First-principles data

compound	symmetry	system	functional	result
Ti2SrBaO6	P4/mmm	-	hybrid DFT (HSE06)	magnetic moment 0.00 μ_B/atom
GdAuO3	Pbcm	-	hybrid DFT (HSE06)	calculated band gap 3.67 eV
GaBeBO4	I-4	-	DFT (r2SCAN)	κ_L along a at 300 K (BTE, r2SCAN) 57.07 W/m-K; lattice contribution to the thermal conductivity along b at 300 K (Boltzmann transport, r2SCAN meta-GGA) 57.07 W/m-K; c-axis phonon thermal conductivity κ_ph at T = 300 K (Boltzmann transport equation, r²SCAN meta-GGA) 72.80 W/m-K; phonon mean-free-path at a normalised accumulated thermal conductivity of 0.5 at 300 K (Peierls–Boltzmann equation, r²SCAN) 248.4 nm; average LTC at 300 K excluding isotope scattering, from r2SCAN Boltzmann transport calculations 64.39 W/m-K; 4ph scattering rate Γ_4ph normalised by the total rate for heat-carrying modes at 300 K (BTE with r2SCAN force constants) 2.3 %
AuTlGeTe3	P4/mcc	(110) surface plane	DFT (r2SCAN)	specific surface energy 0.15 J/m2